DFT results

Within transition-state theory on ωB97M-V//r2SCAN+rVV10, the reaction O-H* + Mn(iPr-amd)2 → O-Mn(iPr-amd)* + HiPr-amd (Mn(iPr-amd)2 = bis(N,N'-diisopropylacetamidinato)manganese) on a-SiO<sub>2</sub> slab with 4.1 surface OH per nm² (10 Pa gas pressure, 1.45 nm² cell) (remark: not checked against measurements; an upper limit; one patch of a glass that a learned potential made; the slab has a lower form) is found to have an Arrhenius-form activation energy for release of the gaseous product from the surface at 250 °C of 1.79 eV and a log10(k<sub>des</sub>/s⁻¹) of the gaseous product at 250 °C of 2.6.

The reaction FC6H4NH2* → FC6H4NH2 at a full inhibitor layer of FC6H4NH2 (bound by FC6H4NH2 + OH* → C6H5NF* + H2O; 3.3 per nm²) on a-HfO<sub>2</sub> slab with 6.7 surface OH per nm² (surface cell area 1.19 nm²) was studied in transition-state theory on optB88-vdW//r2SCAN+rVV10 (remark: r2SCAN+rVV10 missed its lab check on layers' densities and losses; one patch of a glass that a learned potential made), where its Arrhenius-form activation energy for release of the gaseous product from the surface at 250 °C equals 1.27 eV and its log10(k<sub>des</sub>/s⁻¹) of the gaseous product at 250 °C equals 5.8.